Simulation summary

[r2SCAN meta-GGA] scandium digermanide in #63, absolute temperature 300 K: median mean free path of heat carriers = 32 nm, median group speed of heat-conducting phonon modes = 2.8 km/s, median relaxation time of heat-carrying phonons = 11 ps